DFT (r2SCAN) predicts that an O atom (bonded to 1 In, 1 Ga and 2 Zn; 3.61 Å from the defect) at interstitial H (charge -1; as a hydroxyl; nearest metals Ga at 2.5 Å, Ga at 2.7 Å, In at 2.7 Å, Ga at 3.3 Å and Zn at 3.3 Å) in low-density non-crystalline InGaZnO4 (mass density 5.24 g/cm³) (remark: such values missed their lab check; a learned potential made the glass; metals trap two of the electrons, and in HSE06 such forms are almost never as stable as charge +1; includes a lasting rearrangement of the glass) has a ¹⁷O quadrupole coupling constant (C_Q) of 2.43 MHz and an EFG asymmetry parameter η of 0.54.